Calculated properties

Compound, Symmetry, Case, Functional, Result
AgCuCoSn, F-43m, -, WC, electronic density of states near the Fermi level (within about 0.2 eV) 0.694 states/eV per atom; mean Fermi speed 4.583 10⁵ m/s; spin polarization near the Fermi level -28.72 %; largest local magnetic moment (spin contribution) 0.543 μB
CoAg2Cu5, P3m1, -, WC, electronic density of states near the Fermi level (within about 0.2 eV) 0.486 states/eV per atom; spin polarization near the Fermi level -38.56 %; largest local magnetic moment (spin contribution) 1.671 μB
tetragonal PtAl2, P4/mmm, -, PBE, electronic density of states near the Fermi level (within about 0.2 eV) 0.425 states/eV per atom; mean Fermi speed 8.146 10⁵ m/s
trigonal ZrTaNb2N4, P3m1, under biaxial strain of +2.4% in the (0001) plane, LDA (VWN), electronic density of states near the Fermi level (within about 0.2 eV) 0.267 states/eV per atom
RhCo, R-3m, +2% uniaxial strain along [11-20], PBEsol, electronic density of states near the Fermi level (within about 0.2 eV) 1.520 states/eV per atom; mean Fermi speed 3.406 10⁵ m/s; spin polarization near the Fermi level -30.58 %; largest local magnetic moment (spin contribution) 1.887 μB
B2 RuAl, -, -, r²SCAN, "electronic density of states near the Fermi level (within about 0.2 eV) 0.749 states/eV per atom; mean Fermi speed 5.859 10⁵ m/s; Drude ħω_p (rms average over x, y and z) 8.019 eV; orientation-averaged ρλ product 5.544 10⁻¹⁶ Ω m²"
Rh, Fm-3m, -, PW91, electronic density of states near the Fermi level (within about 0.2 eV) 1.267 states/eV per atom; mean Fermi speed 6.233 10⁵ m/s
monoclinic ordered Sn0.5Si2Ge1.5C, Cm, under uniaxial strain of +2% in the [001] direction, PBEsol, electronic density of states near the Fermi level (within about 0.2 eV) 0.071 states/eV per atom; total energy per atom referenced to zero strain 4.628 meV atom⁻¹; uniaxial tensile stress (negative in compression) 4.307 GPa